1. Mg2ZnSi2 in P2/c, (001) surface, 13.3 Å film: DFT-PBEsol work function φ 3.72 eV
2. Sc3In2N5 (scandium indium nitride) in C2/m, monoclinic, (100) face, 18.4-Å-thick slab: DFT-PBEsol work function φ 5.12 eV
3. HfRu, (110) film, about 11 Å thick, with Nb for the outermost Hf: DFT-PBEsol work function φ 4.62 eV
4. Ni-Zn-Ga compound Ni2ZnGa, (110)-cut slab, ≈8 Å thick, Ga → In substitution at the outermost Ga sites: DFT-PBE work function φ 4.39 eV